First-principles data

With DFT-PBE, we obtain for the (111) surface of L12 AuCu3 [Pm-3m, no. 221] (slab thickness = 8.7 Å) a surface energy of 1.09 J/m².

With DFT-PBEsol, we obtain for the (11-20) surface of rhombohedral dititanium carbide [R-3m, no. 166] (slab thickness = 4.6 Å) (remark: doubtful: it includes the strain energy of another functional's geometry) a surface energy of 3.27 J/m².

Calculations on the (11-20) surface of Cd5S4Se [R3m] (6.2 Å film) with DFT-PBEsol yield a surface energy of 0.43 J/m².

Calculations on the (100) surface of orthorhombic ordered InP0.4Sb0.6 [Imm2, no. 44] (slab thickness = 6.6 Å) with DFT (LDA) (remark: doubtful: it includes the strain energy of another functional's geometry) yield a surface energy of 0.60 J/m².